Simulation summary

## BaMgAg2In (I-4m2)
DFT (PBEsol) results
E_f: -0.28 eV atom⁻¹

## Sc3SbSe2 (C2/c), S substituting for Se (site 1 of 2), 1 in 12
r2SCAN+SOC results
remark: doubtful: it includes the strain energy of another functional's geometry
ΔE_sub: -0.57 eV

## beta-potassium silyl
GW (G0W0 from r2SCAN) results
calculated width of the largest electronic gap close to E_F: 4.373 eV
calculated occupied-unoccupied gap: 4.373 eV

## Ta4Nb2VC7 (R3m), Sn_Ta center (site 3 of 4), 25% Sn
MS0 results
density of states N(E) averaged over approximately E_F ± 0.4 eV: 0.290 states/eV per atom

## FeCo3Al4 (P4/mmm), Pd substituting for Co (site 2 of 2), 1 in 12
DFT (PBEsol) results
remark: doubtful
total spin magnetic moment of the cell: 0.708 Bohr magnetons

## NaAgN2O4 (Fdd2), neutral N vacancy (site 2 of 2), 32-atom cell
WC results
total spin magnetic moment of the cell: 1 Bohr magnetons
largest atomic spin magnetic moment: 0.489 Bohr magnetons

## Sc4MoAl3 (I4/mmm), neutral V_Sc center, 32-atom cell
rVV10 results
density of states N(E) averaged over approximately E_F ± 0.4 eV: 0.782 states/eV per atom

## Y3Co (Pnma), (001) surface, 6.2 Å film
BEEF-vdW results
remark: doubtful: it includes the strain energy of another functional's geometry
surface formation energy: 1.12 J/m^2

## Al2SbBi (I-42d), (110) surface, 13.3 Å film
r2SCAN meta-GGA results
surface formation energy: 0.56 J/m^2

## Sr3Au4Cu2 (C2/m), (001) surface, 8.4 Å film
HSE12s results
remark: doubtful: it includes the strain energy of another functional's geometry
surface formation energy: 0.55 J/m^2

## Sc3AlO6 (C2/m)
HISS results
calculated width of the largest electronic gap close to E_F: 5.799 eV
calculated occupied-unoccupied gap: 5.799 eV

## FeCo5Ga2 (I4/mmm), neutral Fe_Ga center, 32-atom cell, from the pure elements
r2SCAN meta-GGA results
formation energy E_f: -0.29 eV